compound & symmetry & case & functional & remark & result \\
\hline
isolated slab with 6 metal-atom layers built from bulk P21/c HfO$_2$ in the (001) orientation & - & (2×1) slab cell, clean, 1 Ca-for-Hf substitution and 1 V_O per 53 Å² surface unit cell, dopants in the surface cation plane & one-shot HSE06 on r2SCAN+rVV10 orbitals and geometries & not checked against measurements & solution energy per calcium atom from rock-salt CaO, releasing monoclinic HfO$_2$ -0.814 eV per Ca \\
the reaction CH2OH* → CHOH* + H* on Rh(100) & - & - & harmonic transition-state theory on optB88-vdW//rev-vdW-DF2 & the same calculation in rev-vdW-DF2 missed its lab check on barriers & decadic logarithm of the forward rate coefficient in s⁻¹ at 200 °C 11.0; decadic logarithm of the forward rate coefficient in s⁻¹ at 300 °C 11.4; decadic logarithm of the forward rate coefficient in s⁻¹ at 400 °C 11.7; log₁₀(k_−1/s⁻¹), reverse step, per site with θ = 1 for each reacting adsorbate, T = 300 °C 7.2 \\
ZrN & Fm$\bar{3}$m, #225 & Ge diffusing by the vacancy mechanism, occupying the N lattice site, associated with a missing N atom & RPBE on r2SCAN geometries & the same calculation in r2SCAN missed its lab check & extrinsic diffusion activation energy (fixed vacancy concentration) 3.06 eV \\
rock salt MgO & - & B$_\text{Mg}$–F$_\text{O}$ center, charge +2, atom: F with 5 Mg at 2.08 to 2.20 Å, part of the defect & PBEsol ΔSCF on r2SCAN geometries & such values missed their lab check, which had only other elements & F 1s core-level binding energy shift relative to substitutional F on the O site in charge state +1 -0.12 eV \\
the reaction Zr(N(CH3)2)4(g) + 3/2 [Al(N(CH3)2)3]2(g) → ZrAl3(s) + 13 CH3NCH2(g) + 13/2 H2(g) & - & - & rev-vdW-DF2 & this method missed its lab check, putting depositions too far uphill & reaction energy (electronic) 20.45 eV; Gibbs free energy of reaction at 200 °C and 1 bar partial pressure of each gas 5.85 eV; Gibbs free energy of reaction at 300 °C and 1 bar partial pressure of each gas 3.30 eV; Gibbs free energy of reaction at 400 °C and 1 bar partial pressure of each gas 0.74 eV \\
amorphous In$_2$O$_3$ (a-In$_2$O$_3$) & - & In atom (bonded to 5 O; to 7 O without the defect; 2.32 Å from the defect) at an O vacancy (charge 0; the missing O was bonded to 4 In; nearest metals In at 2.0 Å, In at 2.1 Å, In at 2.3 Å, In at 2.8 Å and In at 3.4 Å) & HSE06 on r2SCAN geometries & such values missed their lab check, which had only other elements; a learned potential made the glass; the structure isn't a minimum in HSE06; it may ionize in a larger cell & ¹¹⁵In NMR quadrupolar coupling parameter C_Q -222 MHz \\
individual Os atom on the (110) surface of Cu & - & - & transition-state theory on RPBE & the same calculation in r2SCAN+rVV10 missed its lab check on barriers; the adatom is metastable, as it's lower once it enters or rearranges the surface; the prefactor is assumed, and may be tenfold off & adatom-surface atom exchange rate per path at 25 °C 1.6e+09 s⁻¹; adatom-surface atom exchange rate per path at 100 °C 1.1e+10 s⁻¹; adatom-surface atom exchange rate per path at 250 °C 9.9e+10 s⁻¹; adatom-surface atom exchange rate per path at 400 °C 3.6e+11 s⁻¹ \\
H at the Σ3 (112)[1-10] symmetric tilt grain boundary in fcc Ir & - & interstitial, 2.76 solute atoms per nm² & r2SCAN + Landauer transport & this method missed its lab check on pure metals' clean boundaries; may not be converged; the boundary changed form in its last relaxation & change in specific resistance relative to the clean grain boundary -0.031 fΩ m²; resistance-area product 0.544 fΩ m²; average probability of electron reflection 52.1 %; specific Landauer conductance (per unit area) 0.9574 ×10¹⁵ S/m² \\
Mo & Im$\bar{3}$m, #229 & randomly distributed substitutional V on Mo sites, defect-to-lattice-site ratio 6.0:100, frozen ions, orientationally averaged & PBEsol + Kubo-Greenwood & the extrapolation to zero broadening is over 20% unsure & electrical resistivity in the T → 0 limit 1.5 μΩ cm; ρ$_{res}$/c (c = defect concentration) 0.25 μΩ cm per % of sites \\
ligand substitution [Rh(H$_2$O)$_6$]³⁺ + C$_2$H$_4$NO$_2$⁻ → [Rh(C$_2$H$_4$NO$_2$)(H$_2$O)$_4$]²⁺ + 2 H$_2$O in water & - & ligand, in any protonation state: glycinate & LC-ωPBE-D3(BJ)/SMD//B3LYP-D4 with no outer waters & the same calculation in ωB97M-V/SMD missed its lab check; the method's mean absolute error on like measurements is 10.4 log units & log10 of the association constant at 25 °C 32.9 \\
La-V co-doped m-HfO$_2$ (P21/c), 3.12 cat% La and 3.12 cat% V & - & zero pressure, one Hf$_{30}$LaVO$_{64}$ SQS & r2SCAN+rVV10 & not checked against measurements & relative energy with respect to the ferroelectric Pca2_1 phase -30.5 meV per formula unit \\
quartz (SiO$_2$) & P3$_2$21, #154 & Ag$_\text{Si}$ defect, total magnetic moment 1 μB for q = 0 and 0 μB for q = -1 & HSE06 hybrid DFT & - & configuration coordinate displacement ΔQ for the 0/-1 transition 8.06 amu^½ Å; largest atomic displacement between the 0 and -1 charge states 0.57 Å \\
gaseous Mo(N2) & - & name: (dinitrogen)molybdenum & binary-encounter-Bethe (BEB) theory on G0W0 levels//ωB97X-D3(BJ) & not checked against measurements & maximum of the total ionization cross section σ$_{ion}$(E) for electron collisions 10.0 Å²; electron energy at the peak of the ionisation cross section 66 eV \\
net reaction W(CH$_3$)$_6$(gas) + 6 H$_2$O$_2$(gas) → W(solid) + 6 CO$_2$(gas) + 15 H$_2$(gas) & - & - & ωB97M-V with measured sublimation enthalpies & this method missed its lab check & ΔH(298 K) of reaction -18.19 eV \\
elementary step CH$_3$CHCH$_2$* → CH$_3$CHCH* + H* on the Al/Cu-terminated θ-CuAl$_2$(101) surface & - & - & harmonic transition-state theory on optB88-vdW//rev-vdW-DF2 & the same calculation in rev-vdW-DF2 missed its lab check on barriers & decadic logarithm of the forward rate coefficient in s⁻¹ at 200 °C 2.6; decadic logarithm of the forward rate coefficient in s⁻¹ at 300 °C 4.4; decadic logarithm of the forward rate coefficient in s⁻¹ at 400 °C 5.7; log₁₀(k_−1/s⁻¹), reverse step, per site with θ = 1 for each reacting adsorbate, T = 300 °C 1.9; reactive sticking coefficient at 300 °C (log10) -9.0 \\
rutile TiO$_2$ & P4$_2$/mnm, #136 & Re$_\text{Ti}$ defect, charge 0, spin 3/2, about D2h symmetry, nucleus: Ti with 6 O at 1.93 to 1.99 Å, 3.57 Å from the atom with the most spin, mean of 4 alike & PBEsol on HSE06 geometries & not checked against measurements & ⁴⁷Ti quadrupolar coupling constant -12.5 MHz \\
shorted capacitor of polar (Pca21) Hf0.5Zr0.5O2 (001) on Ti-ended TiN(111) and under Al(111) & - & 8 cation planes thick, ordered alloy, rock-salt TiN and fcc Al strained to fit the film, abrupt single-domain model, polarization counted from cubic fluorite, polarized away from the top interface & PBEsol with a finer k-mesh on r2SCAN+rVV10 geometries & the same calculation in HSE06 missed its lab check; the top electrode is strained by up to 6.9%; an electrode reconstructed; the film became distorted at an interface & electron Schottky barrier height with polarization pointing away from the interface 1.06 eV; E$_C$ − E$_F$ at the interface that the polarisation points towards 0.30 eV; hole barrier height for polarization directed away from the interface 2.92 eV; E$_F$ − E$_V$ at the interface that the polarisation points towards 3.68 eV \\
HOAc on an otherwise adsorbate-free Ru(10$\bar{1}$0) facet & - & coverage 1.09 × 10¹⁴ cm⁻², molecular state & r2SCAN+rVV10 & - & adsorbate charge state from Bader charge analysis (net charge, electron gain negative) -0.44 e; work function shift upon adsorption -0.42 eV \\
beta-Si$_3$N$_4$ & P6$_3$/m, #176 & C$_\text{Si}$ defect, total magnetic moment 1 μB for q = -1 and 0 μB for q = -2 & DD-r2SCAN & one charge is never the lowest (negative U); such values missed their lab check & emission FWHM at 0 K for hole capture in charge state -2 0.88 eV \\
gaseous WOF4(AsH3) & - & name: (arsine)tetrafluorooxotungsten & G0W0@ωB97X-D3(BJ)//ωB97X-D3(BJ) & not checked against measurements & IE of occupied level 7, numbered from the top with degenerate levels merged 15.7 eV; IE of occupied level 8, numbered from the top with degenerate levels merged 16.3 eV; IE of occupied level 9, numbered from the top with degenerate levels merged 17.0 eV; IE of occupied level 10, numbered from the top with degenerate levels merged 17.4 eV; IE of occupied level 11, numbered from the top with degenerate levels merged 17.7 eV; IE of occupied level 12, numbered from the top with degenerate levels merged 18.1 eV \\
beta-Ga$_2$O$_3$ & - & Li$_\text{Ga}$–Sn$_\text{Ga}$ center, charge +1, spin 1, on the Ga site with 4 O at a mean 1.84 Å and the Ga site with 6 O at a mean 2.00 Å, about Cs symmetry, nucleus: Ga with 4 O at 1.82 to 1.86 Å, 3.3 Å from the atom with the most spin & HSE06 hybrid DFT & the isotropic part lacks core polarization & ⁶⁹Ga principal hyperfine coupling constant (smallest in magnitude) -14.0 MHz; gallium-69 hyperfine parameter along the principal axis of second-strongest coupling -15.2 MHz; largest-magnitude principal value of the ⁶⁹Ga hyperfine tensor -15.2 MHz \\
MoSi2 & I4/mmm & La on Mo's site, rich limits set by the pure elements or spontaneous vacancies, ignoring other compounds & RPBE on r2SCAN geometries & not checked against measurements; may not be converged with the cell's size & heat of solution of bulk lanthanum at the Mo-rich limit 6.40 eV; heat of solution of bulk lanthanum at the Si-rich limit 5.02 eV \\
gaseous Ta(OOH)I4 & - & - & ωB97X-D3(BJ) & - & dipole moment 2.04 D \\
gallium zinc oxide (amorphous, 1 Ga per 5 Zn) & - & O atom (bonded to 1 Ga and 2 Zn; 2.96 Å from the defect) at an O vacancy holding one H (charge +1; as H on metal; the missing O was bonded to 1 Ga and 3 Zn; nearest metals Ga at 1.7 Å, Zn at 2.0 Å, Zn at 2.3 Å, Zn at 2.4 Å and Zn at 3.4 Å) & r2SCAN meta-GGA & such values missed their lab check; a learned potential made the glass & ¹⁷O quadrupolar coupling constant C_Q 3.93 MHz; quadrupolar asymmetry parameter η$_Q$ 0.06 \\
gallium zinc oxide (amorphous, 1 Ga per 2 Zn) & - & O atom (bonded to 4 Zn at 1.94 to 2.10 Å), quenched structure 3, no defects & HSE06 on r2SCAN geometries & such values missed their lab check; a learned potential made the glass & ¹⁷O quadrupolar coupling constant C_Q -2.06 MHz \\
BaTiO3 & P4mm & cleavage on the (110) plane, tetragonal perovskite structure, a cut that shares one atomic plane's atoms between the two sides, with O outermost on both sides & HSE06 on r2SCAN geometries & not checked against measurements; in r2SCAN the structure is unstable, or nearly so, even before it's strained; may depend on the slab's thickness & ideal work of separation to form two surfaces relaxed with (1×1) periodicity 2.12 J m-2 \\
Ga replacing Hf near the interface of an amorphous HfO$_2$ layer on amorphous InGaZn$_4$O$_7$ & - & at a depth of 0.4 Å in amorphous HfO$_2$ from interface 2, 7-fold coordinated by O & HSE06 hybrid DFT & one site in one model; this method missed its lab check & one third of the trace of the 17O hyperfine tensor A, atom with the most spin, charge state 0 -56.0 MHz \\
the reaction Al(CH3CH(CH2)CH3)3Cl* → Al(CH3CH(CH2)CH3)2Cl* + CH3CH(CH2)CH3* on Al/Ru-terminated RuAl(110) & - & - & r2SCAN+rVV10//rev-vdW-DF2 & this method puts whole depositions too far uphill; the slab's lower magnetic state isn't used & energy of reaction with all species adsorbed separately -1.69 eV \\
CH$_3$ adsorbed on Si-terminated PtSi(011) (b < a < c) precovered with 6.3 Cl nm⁻² & - & supercell area of 1.58 nm² & rev-vdW-DF2 & this method missed its lab check on clean surfaces; the surface itself rearranges & E$_{ad}$ (negative = bound) -1.76 eV; shift in adsorption energy vs. the clean surface (positive if weaker) 1.27 eV \\
product complex of the gas-phase protolysis Nb((CH3)3CN)(N(CH3)2)3 + (CH3)3CNH2 → Nb((CH3)3CNH)((CH3)3CN)(N(CH3)2)2 + HN(CH3)2 & - & spin-zero state & PW6B95-D3(BJ)//ωB97X-D3(BJ) & not checked against measurements & 298 K enthalpy referenced to the isolated reactants -29.9 kJ/mol \\
Mo$_3$Si & Pm$\bar{3}$n, #223 & Zn$_\text{Si}$ defect, rich limits from the elemental reference phases or the onset of spontaneous vacancy formation, neglecting secondary compound phases & PBEsol on r2SCAN geometries & not checked against measurements & heat of solution of bulk zinc at the Mo-rich limit -0.22 eV; heat of solution of bulk zinc at the Si-rich limit 1.26 eV \\
α-quartz GeO2 & P3121 & Hf on Ge's site next to N on O's site, charge +1, spin 1, about C1 symmetry, nucleus: O with 1 Ge at 1.74 Å and 1 Hf at 1.92 Å, 2.76 Å from the atom with the most spin & r2SCAN on HSE06 geometries & - & nuclear quadrupole coupling constant of ¹⁷O -4.68 MHz; net unpaired spin inside the atomic Voronoi polyhedron 0.045 electrons \\